formula & symmetry & case & theory & remark & result \\
\hline
Zn in place of one Nb atom 4.1 Å below the Si-terminated NbSi2(10-12) surface & - & - & RPBE on rescaled rev-vdW-DF2 geometries & the same calculation in rev-vdW-DF2 missed its lab check on pure metals & E$_{sub}$ (Zn replacing Nb, solid Zn and Nb as references) 3.57 eV \\
Ag & #225 & Ir_Ag at the ISF on the (111) plane & r²SCAN (VASP) & - & V$_{rel}$ (far from the fault) -4.8 Å³ \\
silicon-doped HfO$_{2}$ in the polar Pca2_1 phase, Si on 6.25% of cation sites & - & stress-free, one Hf$_{30}$Si$_{2}$O$_{64}$ SQS, homogeneous ferroelectric reversal, oxygen shifting across the cation planes via the Pbcm phase & r²SCAN+rVV10 & - & average displacement of the anions with respect to the cations 0.813 Å; path-averaged dynamical charge of the anion -2.05 e \\
one added water molecule (whole or as two hydroxyls) in amorphous Ga2O3 & - & at a site beside a void where it rests at charge 0 as two hydroxyls, with O bonded to Ga at 1.90 Å, Ga at 1.92 Å, and O bonded to Ga at 1.87 Å, Ga at 2.25 Å & r2SCAN & a learned potential made the glass; not checked against measurements, and a related check on crystals missed; one site in one model & reaction energy for dissociation of the molecule into two hydroxyls -0.26 eV \\
CCl$_{4}$ on α-cristobalite SiO$_{2}$(101) with 4.9 single silanols per nm² & - & molecular adsorption, coverage 0.61 nm⁻² & RPBE-D3//r²SCAN+rVV10 & the same calculation in r2SCAN+rVV10 missed its lab check & electronic adsorption energy ΔE$_{ads}$, exothermic negative -0.33 eV \\
gas-phase dissociative ionization e⁻ + ZnEt(NMe2) → Zn(NMe2) + C2H5⁺ + 2 e⁻ & - & - & ωB97M-V//ωB97X-D3(BJ) & not checked against measurements & thermochemical threshold at 0 K 10.98 eV \\
the gas-phase reaction [LiF]2 → 2 LiF & - & - & CCSD(T)//PBE0-D3(BJ) & - & heat of dissociation at 298 K 253.5 kJ/mol \\
amorphous phase of InGaZnO$_{4}$ (3 K/ps quench) & - & Zn atom (bonded to 4 O; 3.69 Å from the defect) at interstitial H (charge -1; as a hydroxyl; nearest metals Zn at 2.2 Å, In at 2.6 Å, Ga at 2.6 Å, In at 2.7 Å and In at 2.8 Å) & LAK on r²SCAN geometries & such values missed their lab check; a learned potential made the glass; metals trap two of the electrons, and in HSE06 such forms are almost never as stable as charge +1; includes a lasting rearrangement of the glass & ⁶⁷Zn quadrupole coupling constant (C_Q) 14.8 MHz \\